Computed values

Compound  Symmetry  System  Method  Onset of strong absorption (10 per μm) [eV]  Reflectance at 589 nm [%]  Refractive index at 589 nm  Extinction coefficient at 589 nm  Refractive index at 193 nm  Extinction coefficient at 193 nm
CdZnSSe  P63mc, No. 186  on the lattice of MgZnSSe  DFT-PBEsol  2.899  23.45  2.854  0.244  2.179  1.903
RbAgSiCl6  P312, No. 149  at 4 GPa  TASK  6.906  6.725  1.700  0.000  1.973  0.072
Cu2BiScSe4  Amm2, No. 38  -  DFT-HSE06  1.942  41.80  4.410  1.019  1.481  2.163
K2RbAsF6  Fm-3m  -  DFT-HSE06  5.434  3.687  1.475  0.000  2.037  0.411
SrAu2GeO4  I222, No. 23  -  DFT-PBEsol  2.173  24.31  2.875  0.420  2.000  1.122
BNH5I  Cmc21  -  HSE06+D3  6.095  7.307  1.741  0.000  2.362  0.435
Mg2AsN3  Cmc21  -  LAK  5.011  12.54  2.096  0.000  2.519  0.778
YLuCu2Te4  P2/m, No. 10  -  DFT-r2SCAN  1.771  40.09  4.034  1.263  1.840  1.972